Compound  Space group  Case  Functional  Work function Φ [eV]
Hf2Zr2CuAu  Cmmm  (110) surface  r2SCAN  3.57
Tm5Pb3Ge(31-1) surface  C2/m  -  r2SCAN  3.72
Zr5RuSb3(0001) surface  P63/mcm  -  r2SCAN  3.39
Ra2Pb  Fm-3m  (111) surface  r2SCAN  1.98
InNb2O6(001) surface  P42/mnm  -  r2SCAN  4.22
YTe3(001) surface  I41/amd  -  r²SCAN+rVV10  4.98
AuSbTe(001) surface  C2/m  -  r²SCAN+rVV10  4.92
BaPt5(20-21) surface  P6/mmm  -  r2SCAN  4.01
Y3NiRh2(001) surface  Pnma  spin-paired calculation  r2SCAN  3.12
YbW4C4  I4/m  (130) surface  r2SCAN  4.05
TiBeGe  P63/mmc  (11-24) surface  r2SCAN  4.42
CaPr2YZn2(101) surface  P21/m  -  r2SCAN  3.08
Ac2ThSc3Bi4Sb2  C2/m  (10-1) surface  r2SCAN  3.56
CaCu2Si2(102) surface  I4/mmm  -  r2SCAN  3.53
YGe2(103) surface  I41/amd  -  PBEsol  4.21
ZrCu  P4/nmm  (001) surface  r2SCAN  4.47